First-principles data

With r2SCAN, we obtain for A15 Nb3Pt (space group Pm-3n) a theoretical band gap of 0.00 eV. In the lab, Nb3Pt (Pm-3n) shows a band gap of 0 eV (A15, a metal, no gap).

Calculations on Sc2AlN3 (space group C2/m) with r2SCAN+D3(BJ) (remark: doubtful: it includes the strain energy of another functional's geometry) yield an E_form of -1.93 eV/atom.

Calculations on Si2C (space group I-4m2) with TM yield an electronic density of states near the Fermi level (within about 0.4 eV) of 0.147 states/eV per atom.

Calculations on a neutral vacant Ti site in Ti2NbZn (space group P4/mmm) (32-atom cell, from the pure elements) with r2SCAN yield a formation enthalpy of 2.37 eV.